DFT results

When a 2D sheet of tetragonal CuSnO₂ (copper tin oxide) (No. 99) (N = 3 layers) is calculated with DFT (LDA) (remark: doubtful), the work function is 5.2 eV.